Crystal  System  Theory  Remark  Quadrupole coupling C_Q of ⁷¹Ga [MHz]
amorphous phase of InGaZnO4 (270 K/ps quench)  Ga atom (bonded to 4 O at 1.82 to 1.89 Å), defect-free, melt-quenched sample 7  HSE06 on r2SCAN geometries  such values missed their lab check; a learned potential made the glass  -17.5